Crystal & Symmetry & Method & Energy of formation [eV per atom] \\
\hline
V₆Ga₂H & P4̄m2 & r²SCAN & -0.26 \\